DFT results

Within r²SCAN, SrNpF5 in Cc is found to have a ΔE<sub>f</sub> of -4.19 eV atom⁻¹. Within GGA-PBE, Co<sub>2</sub>Pt<sub>5</sub>Sn in P4/mmm, No. 123 is found to have a maximum magnetic moment on an individual atom of 2.19 μB, a volume magnetization μ<sub>0M</sub> of 0.52 T, a magnitude of the spin polarization at the Fermi level of 60 % and an energy gain of the FM state over the most stable alternative spin configuration of 4 meV per magnetic atom. Within r2SCAN+rVV10, Sr<sub>2</sub>MnO<sub>2</sub>Cl<sub>2</sub> in I4/mmm, No. 139 is found to have a ΔE<sub>f</sub> of -2.72 eV atom⁻¹. TbNiPtGe in P2<sub>1</sub>/c, No. 14 (no spin) was studied in GGA-PBE, where its V/N equals 17.4 Å^3/atom. BaH<sub>2</sub> (barium dihydride) in P4<sub>2</sub>/mnm, No. 136 (start: HSE06) was studied in GW (G₀W₀@HSE06), where its computed energy gap equals 4.64 eV. Within r²SCAN, K<sub>2</sub>MoO<sub>3</sub>S in C2/m, No. 12 is found to have a ΔE<sub>f</sub> of -2.00 eV atom⁻¹. ordered PbTe<sub>0.75</sub>Se<sub>0.25</sub> in R3m, No. 160 was studied in HSE, where its computed lowest direct bandgap equals 0.74 eV. LaPt2Sn2 in P21/m was studied in r²SCAN, where its theoretical density equals 10.51 g/cc, its signed distance to the hull of all other phases (positive above) equals 152 meV atom⁻¹, its cohesive energy (E<sub>coh</sub>) equals 5.20 eV atom⁻¹ and its DOS(E<sub>F</sub>) equals 0.40 per eV per atom.